Formula	Case	Theory	Remark	Defect level (0/-1) above E$_{V}$ of silicon [eV]
W on Si's site near the interface of SiO2 on Si(001) (model 3)	1.4 Å into the amorphous SiO2 from interface 2, at a site bonded to 4 O	DFT (r2SCAN)	one site in one model; one charge is only metastable; includes a wider rearrangement of the stack; the same calculation in HSE06 missed its lab check	1.47